DFT results

compound; space group; system; functional; remark; result
pristine Cu(111); -; "surface Cu atom (bonded to 9 Cu, and to Cl of the adsorbate; 0.1 Å above the adsorbate-free surface's top heavy atom; one of 3 alike) beside the adsorbed product of the step AlCl3 → AlCl2* + Cl*, coverage 1.14 per nm²"; RPBE ΔSCF on r2SCAN+rVV10 geometries; "its lab check passed, but had no case like this; the product may have lower forms"; "Cu 2p3/2 binding energy (referenced to the Fermi level, calibrated to one measured line) 932.55 eV; ΔBE(Cu 2p3/2) vs. the substrate peak -0.26 eV"
beta-Si3N4; P63/m; C on Si's site next to C on Si's site, net spin 0 μB at charge -2 and 1 μB at charge -3, in a metastable form at charge -2; DD-r2SCAN; "it has rearranged away from the named sites; one charge is never the lowest (negative U); the carrier changes its orbital on the way; one vibration describes it poorly; from an extrapolated curve; such barriers missed their lab check, and real ones can be far lower"; classical barrier to electron trapping by the defect in charge state -2, from configuration-coordinate curves 0.04 eV
corundum (Al2O3); -; W on the Al site, net spin 2 μB at charge +1 and 3 μB at charge 0; HSE; a lower state was found; "configuration coordinate displacement ΔQ for the +1/0 transition 0.92 amu^½ Å; max. atomic displacement, +1/0 0.08 angstrom"
amorphous ternary oxide containing indium and gallium in a mole ratio of 1 to 5; -; "O atom (bonded to 1 In and 2 Ga; 3.77 Å from the defect) at an O vacancy (charge +2; the missing O was bonded to 3 Ga; nearest metals Ga at 1.8 Å, Ga at 1.9 Å, Ga at 3.3 Å, Ga at 3.5 Å and Ga at 3.6 Å)"; r²SCAN; "not checked against measurements; a learned potential made the glass; includes a lasting rearrangement of the glass; without the cell's charged background, about 0.2 eV higher per unit of positive charge; with the core hole its sign may differ"; "initial-state oxygen 1s core-electron binding energy minus its mean value in the film without defects 0.25 eV; O 1s BE shift (initial state only, same atom, defective minus pristine) 0.65 eV"